Calculated properties

Within optB88-vdW, the (100) surface of BaNiGe (space group Pnma) (5.9 Å film) is found to have an E_vac − E_F of 2.2 eV.